Al(CH₃)₂Br* → Al(CH₃)₂* + Br* on the Al-terminated Al₃Ti(110) surface; r2SCAN+rVV10//rev-vdW-DF2 (remark: the same calculation in rev-vdW-DF2 missed its lab check; an adsorbate has partly split; only an estimate, as no saddle converged; the top lies below the separated reactants or products); activation barrier relative to the adsorbed reactant -0.14 eV
surface dissociation step CH₃CH(CH₃)NCCH₃* + * → CH₃CH(CH₃)NCCH₂* + H* on Ni/Si-terminated NiSi(111); rev-vdW-DF2 (remark: this method missed its lab check); activation barrier relative to the adsorbed reactant 1.17 eV